Calculated properties

YWN<sub>3</sub> in Pmc2<sub>1</sub> / r2SCAN / maximum thickness-shear electromechanical coupling coefficient k² 10.6 % / max. e31,f (clamped film) 1.56 C/m2 / maximum thin-film energy harvesting figure of merit 12.3 GPa
Ga<sub>7</sub>BN<sub>8</sub> in Cm / r2SCAN / maximum thickness-shear electromechanical coupling coefficient k² 1.6 % / max. e31,f (clamped film) 0.54 C/m2 / maximum thin-film energy harvesting figure of merit 3.2 GPa
RbGeI3 in P212121 / r²SCAN+rVV10 and r²SCAN / maximum thickness-shear electromechanical coupling coefficient k² 0.1 % / max. e31,f (clamped film) 0.11 C/m2 / maximum thin-film energy harvesting figure of merit 0.03 GPa
LiInMo<sub>3</sub>O<sub>8</sub> in P3m1 / r²SCAN+U / maximum thickness-shear electromechanical coupling coefficient k² 2.5 % / max. e31,f (clamped film) 0.53 C/m2 / maximum thin-film energy harvesting figure of merit 2.3 GPa
BaCaMgAsP in Cmc2<sub>1</sub> / r²SCAN+rVV10 and r²SCAN / maximum thickness-shear electromechanical coupling coefficient k² 11.3 % / max. e31,f (clamped film) 1.07 C/m2 / maximum thin-film energy harvesting figure of merit 7.0 GPa
Nd(HCO<sub>2</sub>)<sub>3</sub> in R3m / r2SCAN / maximum thickness-shear electromechanical coupling coefficient k² 4.2 % / max. e31,f (clamped film) 0.38 C/m2 / maximum thin-film energy harvesting figure of merit 2.2 GPa
BaSiO3 in P212121 / r2SCAN / maximum thickness-shear electromechanical coupling coefficient k² 1.0 % / max. e31,f (clamped film) 0.35 C/m2 / maximum thin-film energy harvesting figure of merit 0.9 GPa
C<sub>4</sub>H<sub>4</sub>Li<sub>2</sub>O<sub>6</sub> in C222<sub>1</sub> / r²SCAN+rVV10 and r²SCAN / maximum thickness-shear electromechanical coupling coefficient k² 0.4 % / max. e31,f (clamped film) 0.09 C/m2 / maximum thin-film energy harvesting figure of merit 0.21 GPa
RhPSe in P2<sub>1</sub>3 / r2SCAN / maximum thickness-shear electromechanical coupling coefficient k² 0.2 % / max. e31,f (clamped film) 0.19 C/m2 / maximum thin-film energy harvesting figure of merit 0.2 GPa
CaRuO<sub>3</sub> in P6<sub>3</sub>22 / PBEsol+U / maximum thickness-shear electromechanical coupling coefficient k² 0.1 % / max. e31,f (clamped film) 0.17 C/m2 / maximum thin-film energy harvesting figure of merit 0.3 GPa
MgPt<sub>3</sub>(SO<sub>4</sub>)<sub>6</sub> in R3 / r²SCAN and HSE06 / maximum thickness-shear electromechanical coupling coefficient k² 1.4 % / max. e31,f (clamped film) 0.20 C/m2 / maximum thin-film energy harvesting figure of merit 0.66 GPa
defect chalcopyrite ZnAl<sub>2</sub>Te<sub>4</sub> / r²SCAN+rVV10 and r²SCAN / maximum thickness-shear electromechanical coupling coefficient k² 0.2 % / max. e31,f (clamped film) 0.08 C/m2 / maximum thin-film energy harvesting figure of merit 0.1 GPa
LiCdBO<sub>3</sub> in P-6 / r2SCAN / maximum thickness-shear electromechanical coupling coefficient k² 6.6 % / max. e31,f (clamped film) 0.72 C/m2 / maximum thin-film energy harvesting figure of merit 7.8 GPa
CoGaV<sub>3</sub>Se<sub>8</sub> in R3m / r²SCAN and PBEsol+U / maximum thickness-shear electromechanical coupling coefficient k² 0.1 % / max. e31,f (clamped film) 0.12 C/m2 / maximum thin-film energy harvesting figure of merit 0.08 GPa
BiCd<sub>2</sub>O<sub>2</sub>(AsO<sub>4</sub>) in Cmc2<sub>1</sub> / r2SCAN / maximum thickness-shear electromechanical coupling coefficient k² 4.5 % / max. e31,f (clamped film) 0.80 C/m2 / maximum thin-film energy harvesting figure of merit 4.1 GPa
MoTeS in R3m / r²SCAN+rVV10 and r²SCAN / maximum thickness-shear electromechanical coupling coefficient k² 5.2 % / max. e31,f (clamped film) 0.79 C/m2 / maximum thin-film energy harvesting figure of merit 3.6 GPa
CrTiO<sub>3</sub> in P1 / r²SCAN+U and HSE06 / maximum thickness-shear electromechanical coupling coefficient k² 3.2 % / max. e31,f (clamped film) 0.87 C/m2 / maximum thin-film energy harvesting figure of merit 6.2 GPa
MgZrWO<sub>6</sub> in P4<sub>2</sub>nm / r2SCAN / maximum thickness-shear electromechanical coupling coefficient k² 0.3 % / max. e31,f (clamped film) 0.30 C/m2 / maximum thin-film energy harvesting figure of merit 0.24 GPa
Zn<sub>2</sub>MnSbO<sub>6</sub> in P1 / r²SCAN+U and HSE06 / maximum thickness-shear electromechanical coupling coefficient k² 2.9 % / max. e31,f (clamped film) 0.88 C/m2 / maximum thin-film energy harvesting figure of merit 4.7 GPa
Ca8N4Se in F-43m / r2SCAN / maximum thickness-shear electromechanical coupling coefficient k² 9.4 % / max. e31,f (clamped film) 0.64 C/m2 / maximum thin-film energy harvesting figure of merit 2.8 GPa
TaNiGa in F-43m / r2SCAN / maximum thickness-shear electromechanical coupling coefficient k² 0.2 % / max. e31,f (clamped film) 0.24 C/m2 / maximum thin-film energy harvesting figure of merit 0.22 GPa
Al<sub>4</sub>SnO<sub>7</sub> in Pmn2<sub>1</sub> / r2SCAN / maximum thickness-shear electromechanical coupling coefficient k² 5.2 % / max. e31,f (clamped film) 0.21 C/m2 / maximum thin-film energy harvesting figure of merit 0.7 GPa
Cu6TaNbSe8 in F-43m / r2SCAN / maximum thickness-shear electromechanical coupling coefficient k² 1.0 % / max. e31,f (clamped film) 0.14 C/m2 / maximum thin-film energy harvesting figure of merit 0.31 GPa
BaAu<sub>2</sub>GeSe<sub>2</sub>S<sub>2</sub> in C2 / r²SCAN+rVV10 and r²SCAN / maximum thickness-shear electromechanical coupling coefficient k² 1.9 % / max. e31,f (clamped film) 0.37 C/m2 / maximum thin-film energy harvesting figure of merit 1.1 GPa